Calculated properties

[hybrid DFT (HSE06)] In2CuAg in Pm: lowest optical phonon at the zone centre (negative if imaginary) = 44.39 cm⁻¹
[EAM (force field)] Fe2Co in Cmmm: lowest optical phonon at the zone centre (negative if imaginary) = 81.80 cm⁻¹